Simulation summary

La2InSn (P4/mmm, no. 123) was studied in PET-MAD-S 1.6 (machine-learned potential), where its lowest optical phonon frequency at Γ (imaginary shown as negative) equals 48.74 1/cm. AuAgIn3Sn (Pmm2, no. 25) (external pressure of 1.5 GPa) was studied in PET-MAD-S 1.6 (machine-learned potential), where its lowest optical phonon frequency at Γ (imaginary shown as negative) equals 39.85 1/cm. Within PET-MAD-S 1.6 (machine-learned potential), V2S3 (R-3c, no. 167) (external pressure of 2 GPa) is found to have a lowest optical phonon frequency at Γ (imaginary shown as negative) of 159.5 1/cm. Within DFT-PBEsol, YHfNbO6 (P-31c, no. 163) (keeping the LaHfNbO6 lattice) is found to have a lowest optical phonon frequency at Γ (imaginary shown as negative) of 36.08 1/cm, a ⟨ε∞⟩ of 4.699, an isotropically averaged refractive index n(λ → ∞) of 2.168 and a signed birefringence (nε − nω) of -0.236.